Simulation summary

S1 Se4 Te1 Zn6 in C222, No. 21 was studied in HSE (remark: doubtful: it includes the strain energy of another functional's geometry), where its energy of mixing from Zn3Se2Te and Zn3Se2S in the I-4m2 structure equals 4.321 meV/atom.